Computed values

Crystal, Symmetry, Case, Functional, Remark, Surface energy [J/m²]
Y3RhAl3Sn2, P-62m, "(10-10) surface, 6.2 Å film", vdW-DF3-opt2, doubtful: it includes the strain energy of another functional's geometry, 1.24